First-principles data

Task: estimate the r2SCAN result for Ca(Zr) in ordered Hf₀.₅Zr₀.₅O₂ [#4] (atomically ordered alloy).
Answer: r_min(Ca–O), charge state q = -1 2.24 angstrom and off-center displacement of Ca (charge state -1) 0.07 angstrom